Simulation summary

effective-mass theory with HSE06 parameters and dopant level run on Mg-doped GaP (1×10¹⁴ cm⁻³) under +0.6% strain finished: impurity ionization energy = 43.5 meV, r.m.s. radius = 2.55 nm